K2Mg5Sn3 (I4/mmm, tetragonal), Au incorporated on the Mg sublattice (14-fold site), with 10% gold by PBEsol => D(E) averaged from about 0.4 eV below to about 0.4 eV above EF 0.399 states/eV per atom